Calculated properties

r²SCAN gives MoPoO4(SO4) (P3m1, trigonal) an energy of formation of -1.5 eV/atom.
r²SCAN gives Ba3Al2As4 (Pnma, orthorhombic) a volume of 29 Å³/atom.